DFT results

- chlorine-passivated Si(100)-2×1 surface with a single Cl on every dimer atom, surface Si atom (bonded to 3 Si, and to Si of the adsorbate; 1.8 Å below the adsorbate-free surface's top heavy atom) beside reacted Si2H6 (split into ClH3Si (with Cl from the slab, with no bond to the surface) and SiH3 (on Si)), surface coverage 0.85 nm⁻²: r2SCAN ΔSCF on r2SCAN+rVV10 geometries (remark: its lab check passed, but had no case like this; other products may be lower) Si 2p3/2 core-electron binding energy (CEBE) from the adsorbate-free substrate's vacuum level on a scale anchored to one measured line 104.91 eV, Si 2p3/2 binding energy shift relative to the substrate peak -0.01 eV, initial-state contribution to the Si 2p3/2 core-level shift relative to the substrate peak -0.12 eV, final-state component of the Si 2p3/2 CLS (referenced to the substrate line) 0.11 eV
- (101) surface of α-cristobalite SiO2 with a single-silanol density of 4.9 nm⁻², Si atom (in C4H12N2Si; bonded to 2 N, and to O of the surface) of the adsorbed product of the step O-SiH(NMe2)2* + H → O-Si(NMe2)2* + H2 (earlier: SiH(NMe2)3 binds at O-H and loses NMe2 as HNMe2), surface coverage 0.61 nm⁻²: PBEsol ΔSCF on r2SCAN+rVV10 geometries (remark: its lab check passed, but had no case like this; the product may have lower forms) Si 2p3/2 core-electron binding energy (CEBE) from the adsorbate-free substrate's vacuum level on a scale anchored to one measured line 106.82 eV, Si 2p3/2 binding energy shift relative to the substrate peak -1.59 eV